First-principles data

CuNi, thin film exposing the (101) face, approximately 8 Å thick, {111} in cubic notation, with aluminum replacing the outermost copper; DFT-PBE; work function 4.87 eV
Al12Ta, thin film exposing the (001) face, roughly 8 Å in thickness, outermost Al sites occupied by Ti; DFT-PBE; work function 3.68 eV